DFT results

At the HSE06+SOC level, holes in HgC12N6H8Br2 (space group P-1) shows a highest power factor over relaxation time (300 K) of 8.6 ×10¹⁰ W/(m K² s), a highest power factor over relaxation time (600 K) of 13 ×10¹⁰ W/(m K² s) and a highest power factor over relaxation time (900 K) of 14 ×10¹⁰ W/(m K² s). At the HSE06+SOC level, electrons in GeAs2 (space group Pbam) shows a highest power factor over relaxation time (300 K) of 12 ×10¹⁰ W/(m K² s), a highest power factor over relaxation time (600 K) of 39 ×10¹⁰ W/(m K² s) and a highest power factor over relaxation time (900 K) of 68 ×10¹⁰ W/(m K² s). According to r2SCAN+SOC, n-type carriers in Cu2MgO4 (space group I41/a) (remark: The undoped crystal's own electrons and holes change the coefficient by 10 μV/K or more up to 10¹⁹ per cm³ at 900 K, and the second set's often at heavier doping and lower temperature too. Those values hang on the gap, and on giving electrons and holes the same relaxation time. r2SCAN usually makes a gap too narrow) has a highest power factor over relaxation time (300 K) of 6.5 ×10¹⁰ W/(m K² s), a highest power factor over relaxation time (600 K) of 16 ×10¹⁰ W/(m K² s) and a highest power factor over relaxation time (900 K) of 25 ×10¹⁰ W/(m K² s). According to HSE06+SOC, holes in 1T-ZrS2 (space group P-3m1) has a highest power factor over relaxation time (300 K) of 11 ×10¹⁰ W/(m K² s), a highest power factor over relaxation time (600 K) of 24 ×10¹⁰ W/(m K² s) and a highest power factor over relaxation time (900 K) of 52 ×10¹⁰ W/(m K² s). At the HSE06+SOC level, positive charge carriers (holes) in Ba4BiSbO (space group I4mm) shows a highest power factor over relaxation time (300 K) of 3.4 ×10¹⁰ W/(m K² s), a highest power factor over relaxation time (600 K) of 7.8 ×10¹⁰ W/(m K² s) and a highest power factor over relaxation time (900 K) of 12 ×10¹⁰ W/(m K² s). According to HSE06+SOC, electrons in Pt5InP (space group P4/mmm) has a highest power factor over relaxation time (300 K) of 0.26 ×10¹⁰ W/(m K² s), a highest power factor over relaxation time (600 K) of 1.4 ×10¹⁰ W/(m K² s) and a highest power factor over relaxation time (900 K) of 4.0 ×10¹⁰ W/(m K² s). At the HSE06+SOC level, n-type carriers in MoTe2 (space group P-6m2) shows a highest power factor over relaxation time (300 K) of 29 ×10¹⁰ W/(m K² s), a highest power factor over relaxation time (600 K) of 64 ×10¹⁰ W/(m K² s) and a highest power factor over relaxation time (900 K) of 86 ×10¹⁰ W/(m K² s). According to HSE06+SOC, positive charge carriers (holes) in BaLa2PtO5 (space group P4/mbm) has a highest power factor over relaxation time (300 K) of 10 ×10¹⁰ W/(m K² s), a highest power factor over relaxation time (600 K) of 15 ×10¹⁰ W/(m K² s) and a highest power factor over relaxation time (900 K) of 15 ×10¹⁰ W/(m K² s).